| Formula | Case | Method | Remark | Result |
|---|---|---|---|---|
| an isolated pair of neutral N and Tc atoms | lowest electronic state found, relative to the separate atoms | scalar-relativistic MP2 | not checked against measurements | interaction energy ΔE_int at 0.7 Å 194.8 eV; interaction energy ΔE_int at 0.8 Å 105.9 eV; interaction energy ΔE_int at 0.9 Å 56.48 eV; interaction energy ΔE_int at 1 Å 28.97 eV; interaction energy ΔE_int at 1.1 Å 13.37 eV; interaction energy ΔE_int at 1.2 Å 4.128 eV |
| Al + Kr system (two neutral atoms in free space) | lowest-energy state found, with respect to the isolated atoms | scalar-relativistic CCSD(T) | not checked against measurements | interaction energy ΔE_int at 0.3 Å 3624.8 eV; interaction energy ΔE_int at 0.35 Å 2468.7 eV; interaction energy ΔE_int at 0.4 Å 1755.8 eV; interaction energy ΔE_int at 0.45 Å 1296.9 eV; interaction energy ΔE_int at 0.5 Å 981.2 eV; interaction energy ΔE_int at 0.6 Å 563.6 eV |
| Cr + Pt system (two neutral atoms in free space) | lowest-energy state found, with respect to the isolated atoms | scalar-relativistic LDA | not checked against measurements | interaction energy ΔE_int at 0.7 Å 711.1 eV; interaction energy ΔE_int at 0.8 Å 403.7 eV; interaction energy ΔE_int at 0.9 Å 236.3 eV |
| Sc + Cr system (two neutral atoms in free space) | lowest-energy state found, with respect to the isolated atoms | scalar-relativistic MP2 | not checked against measurements; less sure, as one determinant describes the pair poorly; far from CCSD(T), as second order isn't enough | interaction energy ΔE_int at 1.5 Å 1.591 eV |
| Ni + Re system (two neutral atoms in free space) | lowest-energy state found, with respect to the isolated atoms | scalar-relativistic LDA | not checked against measurements; lacks spin-orbit coupling, which matters here | interaction energy ΔE_int at 1 Å 135.6 eV; interaction energy ΔE_int at 1.1 Å 79.72 eV; interaction energy ΔE_int at 1.2 Å 46.35 eV; interaction energy ΔE_int at 1.3 Å 26.34 eV; interaction energy ΔE_int at 1.4 Å 14.31 eV; interaction energy ΔE_int at 1.5 Å 6.752 eV |
| an isolated pair of neutral Ba and Pt atoms | lowest electronic state found, relative to the separate atoms | scalar-relativistic PBE0 | not checked against measurements; lacks spin-orbit coupling, which matters here | interaction energy ΔE_int at 2 Å -1.925 eV; interaction energy ΔE_int at 2.2 Å -3.945 eV |
| S + Rb system (two neutral atoms in free space) | lowest-energy state found, with respect to the isolated atoms | scalar-relativistic PBE0 | not checked against measurements | interaction energy ΔE_int at 0.5 Å 1176.7 eV; interaction energy ΔE_int at 0.6 Å 663.5 eV; interaction energy ΔE_int at 0.7 Å 409.8 eV; interaction energy ΔE_int at 0.8 Å 269.9 eV; interaction energy ΔE_int at 0.9 Å 181.7 eV; interaction energy ΔE_int at 1 Å 121.9 eV |
| an isolated pair of neutral O and K atoms | lowest electronic state found, relative to the separate atoms | scalar-relativistic ωB97M-V | not checked against measurements | interaction energy ΔE_int at 1.4 Å 3.014 eV; interaction energy ΔE_int at 1.5 Å 1.110 eV; interaction energy ΔE_int at 1.6 Å -0.336 eV; interaction energy ΔE_int at 1.8 Å -2.114 eV |
| Mo + Te system (two neutral atoms in free space) | lowest-energy state found, with respect to the isolated atoms | scalar-relativistic r2SCAN | not checked against measurements | interaction energy ΔE_int at 1.4 Å 52.20 eV; interaction energy ΔE_int at 1.5 Å 34.78 eV; interaction energy ΔE_int at 1.6 Å 22.03 eV; interaction energy ΔE_int at 1.8 Å 7.756 eV; interaction energy ΔE_int at 2 Å 1.172 eV; interaction energy ΔE_int at 2.2 Å -1.562 eV |
| an isolated pair of neutral Ge and Tl atoms | lowest electronic state found, relative to the separate atoms | scalar-relativistic r2SCAN | not checked against measurements; lacks spin-orbit coupling, which matters here | interaction energy ΔE_int at 1.1 Å 135.7 eV; interaction energy ΔE_int at 1.2 Å 85.50 eV; interaction energy ΔE_int at 1.3 Å 54.31 eV; interaction energy ΔE_int at 1.4 Å 34.59 eV; interaction energy ΔE_int at 1.5 Å 21.92 eV; interaction energy ΔE_int at 1.6 Å 13.69 eV |
| an isolated pair of neutral F and Cl atoms | lowest electronic state found, relative to the separate atoms | scalar-relativistic LDA | not checked against measurements | interaction energy ΔE_int at 0.35 Å 999.2 eV; interaction energy ΔE_int at 0.4 Å 722.2 eV; interaction energy ΔE_int at 0.45 Å 541.7 eV; interaction energy ΔE_int at 0.5 Å 416.5 eV; interaction energy ΔE_int at 0.6 Å 239.9 eV; interaction energy ΔE_int at 0.7 Å 131.5 eV |
| Kr + Hf system (two neutral atoms in free space) | lowest-energy state found, with respect to the isolated atoms | scalar-relativistic MP2 | not checked against measurements | interaction energy ΔE_int at 0.6 Å 1606.2 eV; interaction energy ΔE_int at 0.7 Å 896.9 eV; interaction energy ΔE_int at 0.8 Å 536.4 eV; interaction energy ΔE_int at 0.9 Å 334.7 eV; interaction energy ΔE_int at 1 Å 214.1 eV |
| C + Al system (two neutral atoms in free space) | lowest-energy state found, with respect to the isolated atoms | scalar-relativistic Hartree-Fock | not checked against measurements | interaction energy ΔE_int at 0.07 Å 10154.9 eV; interaction energy ΔE_int at 0.1 Å 6038.5 eV; interaction energy ΔE_int at 0.125 Å 4241.9 eV; interaction energy ΔE_int at 0.15 Å 3132.7 eV; interaction energy ΔE_int at 0.2 Å 1903.8 eV; interaction energy ΔE_int at 0.25 Å 1264.6 eV |
| Mn + Pd system (two neutral atoms in free space) | lowest-energy state found, with respect to the isolated atoms | scalar-relativistic LDA | not checked against measurements | interaction energy ΔE_int at 2 Å -2.861 eV |
| Rb + Re system (two neutral atoms in free space) | lowest-energy state found, with respect to the isolated atoms | scalar-relativistic PBE0 | not checked against measurements; lacks spin-orbit coupling, which matters here | interaction energy ΔE_int at 1.1 Å 145.7 eV; interaction energy ΔE_int at 1.2 Å 94.35 eV; interaction energy ΔE_int at 1.3 Å 62.01 eV; interaction energy ΔE_int at 1.4 Å 41.25 eV; interaction energy ΔE_int at 1.5 Å 27.41 eV; interaction energy ΔE_int at 1.6 Å 18.13 eV |
| N + Fe system (two neutral atoms in free space) | lowest-energy state found, with respect to the isolated atoms | scalar-relativistic ωB97M-V | not checked against measurements | interaction energy ΔE_int at 0.9 Å 28.56 eV; interaction energy ΔE_int at 1 Å 14.69 eV; interaction energy ΔE_int at 1.1 Å 6.732 eV; interaction energy ΔE_int at 1.2 Å 2.271 eV; interaction energy ΔE_int at 1.3 Å 0.073 eV; interaction energy ΔE_int at 1.4 Å -1.245 eV |
| an isolated pair of neutral Cd and Hf atoms | lowest electronic state found, relative to the separate atoms | scalar-relativistic Hartree-Fock | not checked against measurements | interaction energy ΔE_int at 0.9 Å 409.1 eV; interaction energy ΔE_int at 1 Å 254.6 eV |
| Cu + Lu system (two neutral atoms in free space) | lowest-energy state found, with respect to the isolated atoms | scalar-relativistic CCSD(T) | not checked against measurements; less sure, as one determinant describes the pair poorly | interaction energy ΔE_int at 0.8 Å 396.0 eV; interaction energy ΔE_int at 0.9 Å 230.2 eV; interaction energy ΔE_int at 1 Å 138.5 eV; interaction energy ΔE_int at 1.1 Å 84.78 eV; interaction energy ΔE_int at 1.2 Å 52.19 eV; interaction energy ΔE_int at 1.3 Å 32.21 eV |
| Zn + Cs system (two neutral atoms in free space) | lowest-energy state found, with respect to the isolated atoms | scalar-relativistic ωB97M-V | not checked against measurements | interaction energy ΔE_int at 0.7 Å 775.4 eV; interaction energy ΔE_int at 0.8 Å 469.0 eV; interaction energy ΔE_int at 0.9 Å 286.1 eV; interaction energy ΔE_int at 1 Å 179.1 eV; interaction energy ΔE_int at 1.1 Å 116.0 eV; interaction energy ΔE_int at 1.2 Å 77.57 eV |
| an isolated pair of neutral Ge atoms | lowest electronic state found, relative to the separate atoms | scalar-relativistic ωB97M-V | not checked against measurements | interaction energy ΔE_int at 2 Å -1.811 eV |
| an isolated pair of neutral Ca and Kr atoms | lowest electronic state found, relative to the separate atoms | scalar-relativistic ωB97M-V | not checked against measurements | interaction energy ΔE_int at 1.2 Å 69.19 eV; interaction energy ΔE_int at 1.3 Å 49.28 eV; interaction energy ΔE_int at 1.4 Å 35.26 eV; interaction energy ΔE_int at 1.5 Å 25.37 eV; interaction energy ΔE_int at 1.6 Å 18.27 eV; interaction energy ΔE_int at 1.8 Å 9.428 eV |
| O + Rb system (two neutral atoms in free space) | lowest-energy state found, with respect to the isolated atoms | scalar-relativistic LDA | not checked against measurements | interaction energy ΔE_int at 0.45 Å 842.8 eV; interaction energy ΔE_int at 0.5 Å 625.6 eV; interaction energy ΔE_int at 0.6 Å 364.0 eV; interaction energy ΔE_int at 0.7 Å 215.5 eV; interaction energy ΔE_int at 0.8 Å 125.5 eV; interaction energy ΔE_int at 0.9 Å 72.35 eV |
| an isolated pair of neutral P and Ti atoms | lowest electronic state found, relative to the separate atoms | scalar-relativistic Hartree-Fock | not checked against measurements | interaction energy ΔE_int at 0.45 Å 987.1 eV; interaction energy ΔE_int at 0.5 Å 739.7 eV; interaction energy ΔE_int at 0.6 Å 447.4 eV; interaction energy ΔE_int at 0.7 Å 289.6 eV; interaction energy ΔE_int at 0.8 Å 188.4 eV; interaction energy ΔE_int at 0.9 Å 119.6 eV |
| Sc + La system (two neutral atoms in free space) | lowest-energy state found, with respect to the isolated atoms | scalar-relativistic ωB97M-V | not checked against measurements | interaction energy ΔE_int at 0.3 Å 7559.4 eV; interaction energy ΔE_int at 0.35 Å 5106.6 eV; interaction energy ΔE_int at 0.4 Å 3600.1 eV; interaction energy ΔE_int at 0.45 Å 2623.5 eV; interaction energy ΔE_int at 0.5 Å 1922.9 eV; interaction energy ΔE_int at 0.6 Å 1054.5 eV |